amorphous HfO2 with 6.7 OH per nm², reaction O-H* + HfCp(NMe2)3 → O-Hf(C5H5)(NMe2)2* + HNMe2 (HfCp(NMe2)3 = (cyclopentadienyl)tris(dimethylamido)hafnium) at a full inhibitor layer of 1-octanethiol (bound by OctSH + OH* → C8H17S* + H2O; 4.2 per nm²), less one molecule per cell,, 1.19 nm² cell; optB88-vdW//r2SCAN+rVV10 (remark: not checked against measurements; a spectator ligand has slipped on or left its metal; a surface atom is drawn up, over an unknown barrier; one patch of a glass that a learned potential made); reaction energy from the separated reactants to the adsorbed products 0.33 eV
clean Cu(111) surface, reaction C2H5S* → C2H5* + S* at a full inhibitor layer of diethyl disulfide (bound by Et2S2 → 2 C2H5S*; 2.7 per nm²), 1.48 nm² cell; optB88-vdW//r2SCAN+rVV10 (remark: r2SCAN+rVV10 missed its lab check on layers' densities and losses; the products may lie far above their lowest places); energy change of reaction, with the products still adsorbed 0.43 eV
clean TiN(100), reaction Ru(tmm)(CO)3 → Ru(tmm)(CO)2* + CO* (Ru(tmm)(CO)3 = tricarbonyl(trimethylenemethane)ruthenium) at a full inhibitor layer of diethyl disulfide (bound by Et2S2 → 2 C2H5S*; 2.8 per nm²), less one molecule per cell,, 1.78 nm² cell; r2SCAN+rVV10 (remark: not checked against measurements; other bonds change too); reaction energy from the separated reactants to the adsorbed products 0.71 eV
clean W(110) surface, reaction [C4H7O]* + MoF6 → F* + [C4H7O]MoF5* at a full inhibitor layer of butanal (bound by butanal → C4H7O* + ½ H2; 4.0 per nm²), 1.48 nm² cell; rev-vdW-DF2//r2SCAN+rVV10 (remark: not checked against measurements); reaction energy from the separated reactants to the adsorbed products -1.04 eV
(2×1)-reconstructed Si(100) with each dimer capped by one NH2 and one H (NH2 groups all on the same side of the row), reaction MoOCl4 → MoCl4* + O*, 1.18 nm² cell; rev-vdW-DF2//r2SCAN+rVV10 (remark: not checked against measurements); ΔE, separated reactants → adsorbed products, annealed surface -2.43 eV
α-cristobalite SiO2(101) (Si-H coverage 4.9 nm⁻²), reaction Si-H* + Ru(PhEt)(Et-chd) → Si-Ru(PhEt)(Et-chd·H)* (Ru(PhEt)(Et-chd) = (1-ethyl-1,4-cyclohexadiene)(ethylbenzene)ruthenium), 1.63 nm² cell; HSE06-D3(BJ)//r2SCAN+rVV10 (remark: not checked against measurements); ΔE, separated reactants → adsorbed products, annealed surface -0.60 eV
a-WO3 surface (4.1 OH nm⁻²) representing the native oxide of tungsten, reaction O-H* + MoCl5 → O-MoCl4* + HCl at a full inhibitor layer of trimethoxy(propyl)silane (bound by Si(nPr)(OMe)3 + H* → SiC5H13O2* + CH4O; 2.0 per nm²), 1.46 nm² cell; rev-vdW-DF2//r2SCAN+rVV10 (remark: not checked against measurements; a surface atom is drawn up, over an unknown barrier; one patch of a glass that a learned potential made); reaction energy from the separated reactants to the adsorbed products -0.31 eV; ΔE, separated reactants → separated products 0.38 eV
clean Mo(110) surface, reaction Ta(NtBu)(NMe2)3 → C10H26N4Ta* + H* (by C-H scission; Ta(NtBu)(NMe2)3 = (tert-butylimido)tris(dimethylamido)tantalum) at a full inhibitor layer of aniline (bound by aniline → C6H6N* + ½ H2; 2.6 per nm²), 1.54 nm² cell; optB88-vdW//r2SCAN+rVV10 (remark: not checked against measurements; other bonds change too); reaction energy from the separated reactants to the adsorbed products -0.97 eV
Si-H/NH-terminated β-Si3N4(0001) (6.0 and 6.0 nm⁻², respectively), reaction Si-H* + Hf(NMe2)4 → Si-NMe2* + HfH(NMe2)3 (Hf(NMe2)4 = tetrakis(dimethylamido)hafnium), 1.50 nm² cell; optB88-vdW//r2SCAN+rVV10 (remark: not checked against measurements); reaction energy from the separated reactants to the adsorbed products -0.12 eV; ΔE, separated reactants → separated products 0.32 eV; energy required to desorb the gaseous product 0.44 eV
amorphous MoO3 with 4.1 OH per nm² (a model of molybdenum's native oxide), carrying the product of O-H* + Ru(tmm)(CO)3 → O-Ru(CO)3(tmm·H)*, reaction Ru(CO)3(tmm·H)* + H2 → Ru(CO)2(tmm·H)(H2)* + CO, 1.46 nm² cell; rev-vdW-DF2//r2SCAN+rVV10 (remark: not checked against measurements; one patch of a glass that a learned potential made); reaction energy from the separated reactants to the adsorbed products 0.84 eV; ΔE, separated reactants → separated products 1.04 eV; energy required to desorb the gaseous product 0.20 eV
bare Ru(0001), reaction Ir(acac)3 → C15H20IrO6* + H* (by C-H scission; Ir(acac)3 = tris(acetylacetonato)iridium), 1.57 nm² cell; optB88-vdW//r2SCAN+rVV10 (remark: not checked against measurements); ΔE, separated reactants → adsorbed products, annealed surface -3.09 eV